| compound | symmetry | case | functional | remark | result |
|---|---|---|---|---|---|
| ordered Al1.5Ga0.5Se3 | Cm | - | DFT-r2SCAN | - | theoretical bandgap energy 2.40 eV |
| W3RuIr2 | P4/mmm | (101) surface, 10.7 Å film | TM | doubtful: it includes the strain energy of another functional's geometry | surface energy per unit area 3.83 J/m² |
| ZrTeS4 | P2/m | sheet, 3 layers | rVV10 | doubtful | orientationally averaged effective hole mass (harmonic average) 0.187 m_e |
| RhZnSb | F-43m | - | DFT-r2SCAN | - | average DOS within approximately ±0.4 eV of the Fermi level 0.518 states/eV per atom |
| C15 TiCr2 | - | Na substituting for Ti (Na_Ti), 1 in 8 | mBEEF | - | substitution energy 4.90 eV |
| RhCo2Ni3Al6 | P4mm | Ga substituting for Al (Ga_Al) (site 4 of 6), 1 in 24 | DFT-r2SCAN | - | average DOS within approximately ±0.4 eV of the Fermi level 0.399 states/eV per atom; spin polarisation of the electronic states near the Fermi level 7.13 %; largest on-site spin moment 0.699 Bohr magnetons |
| CoPdNi2 | I-4m2 | - | DFT-r2SCAN | - | lattice parameter a 3.589 Å; c-axis lattice parameter 7.319 Å |
| GaB3P4 | Amm2 | - | DFT-r2SCAN | - | density 3.251 g/cm3; ⟨dNN⟩ 2.006 Å; lattice parameter a 3.333 Å; cell length b 8.189 Å; c-axis lattice parameter 8.459 Å; average distance from Ga to its 4 nearest neighbors 2.243 Å |
| Zr4CoPt | P4/mcc | (101) surface, 4.1 Å film | DFT (LDA) | doubtful: it includes the strain energy of another functional's geometry | surface energy per unit area 2.16 J/m² |
| MgSc4PdCu2 | R-3m | (11-20) surface, 11.7 Å film | HSE12s | - | average DOS within approximately ±0.2 eV of the Fermi level 0.685 states/eV per atom |
| TiNbAu8 | P4/m | - | DFT-HSE06 | - | theoretical bandgap energy 0.00 eV |
| Cd4Zn2S5Te | P1 | Sb substituting for S (Sb_S) (site 5 of 5), 1 in 10 | DFT-r2SCAN | - | lattice parameter a 4.149 Å; cell length b 6.756 Å; c-axis lattice parameter 11.06 Å; avg. dopant–NN distance (4 neighbors) 2.670 Å; relative change in volume per atom 2.687 % |
| ordered Sn0.5Ge0.5Se2 | - | 2D sheet | DFT-HSE06 | - | VBM depth below vacuum 6.38 eV |
| La4RuAu | C2/c | (110) surface, 13.9 Å film | r2SCAN+SOC | - | work function 2.76 eV |
| TiSbTe | C2/m | - | DFT (LDA) | doubtful: the average over energy may be far from the value at the Fermi level itself, and can even change the other way | average DOS within approximately ±0.4 eV of the Fermi level 0.306 states/eV per atom |
| α-PbO2-type GeO2 | Pbcn | B substituting for Ge, 1 in 8 | WC | - | net magnetic moment of the simulation cell (spin only) 1 Bohr magnetons; largest on-site spin moment 0.467 Bohr magnetons |